Sc4Zn3Al [R-3m] was studied in vdW-DF-C09, where its electronic density of states near the Fermi level (within about 0.4 eV) equals 0.752 states/eV per atom.